Simulation summary

r2SCAN+rVV10 run on wollastonite (calcium metasilicate) (P-1), substitutional Ga on the Si site (Ga_Si) (site 2 of 3), 1 in every 6 substituted (remark: doubtful: it includes the strain energy of another functional's geometry) finished: energy of substitution = 6.3 eV
PBE+D3(BJ) run on WMoS4 (P-6m2), substitutional As on the S site (As_S) (next to 3 W), 1 in every 16 substituted finished: energy of substitution = 2.2 eV
r2SCAN meta-GGA run on Nb2TiN3 (P2_1/m), substitutional Hf on the Ti site (Hf_Ti), 1 in every 4 substituted (remark: doubtful) finished: energy of substitution = 0.1 eV
PBE+D3(BJ) run on WZrS4 (P-6m2), substitutional vanadium on the Zr site, 1 in every 4 substituted finished: energy of substitution = 1.2 eV
DFT-LDA run on molybdenum mononitride (P31c), substitutional C on the N site (C_N) (site 2 of 2), 1 in every 16 substituted finished: energy of substitution = 1.5 eV
DFT (PBEsol) run on HgCuBa2S4 (P4/mmm), substitutional Bi on the Hg site (Bi_Hg), 1 in every 4 substituted (remark: doubtful) finished: energy of substitution = 0.8 eV
DFT (PBE) run on AlY2Si2 (C2/m), substitutional Zn on the Si site (Zn_Si), 1 in every 14 substituted finished: energy of substitution = 1.0 eV
vdW-DF run on 4H-tin(IV) sulfide, substitutional Se on the S site (Se_S) (site 1 of 2), 1 in every 16 substituted (remark: doubtful: it includes the strain energy of another functional's geometry) finished: energy of substitution = 0.4 eV
DFT (PBE) run on β-lead(II) fluoride, substitutional Sb on the Pb site (Sb_Pb), 1 in every 8 substituted (remark: doubtful: it includes the strain energy of another functional's geometry) finished: energy of substitution = 2.7 eV
DFT (PBEsol) run on Ge3Si3N8 (Pm), substitutional In on the Ge site (In_Ge) (site 3 of 3), 1 in every 6 substituted finished: energy of substitution = 3.3 eV
r2SCAN meta-GGA run on Li6O2ClBr (P4/mmm), substitutional Ni on the Li site (Ni_Li) (site 2 of 3), 1 in every 18 substituted finished: energy of substitution = 3.1 eV
PET-OMat-S (machine-learned potential) run on Ti2SrPbO6 (P4mm), substitutional Bi on the Sr site (Bi_Sr), 1 in every 4 substituted finished: energy of substitution = 4.3 eV
DFT (PBE) run on Ru2MoNb (P4/mmm), substitutional Mn on the Nb site (Mn_Nb), 1 in every 8 substituted (remark: doubtful: it includes the strain energy of another functional's geometry) finished: energy of substitution = -0.1 eV
r2SCAN meta-GGA run on rock-salt ZrN (Fm-3m), C substituting for N, 1 in 16 (remark: doubtful) finished: energy of substitution = 1.4 eV
PET-OMAD-S (machine-learned potential) run on SnPbSe2Te (R3m), substitutional Br on the Te site (Br_Te), 1 in every 7 substituted (remark: doubtful: it includes the strain energy of another functional's geometry) finished: energy of substitution = -1.2 eV
DFT-LDA run on MoTaS2Se2 (P-6m2), substitutional W on the Mo site (W_Mo), 1 in every 4 substituted (remark: doubtful: it includes the strain energy of another functional's geometry) finished: energy of substitution = 0.2 eV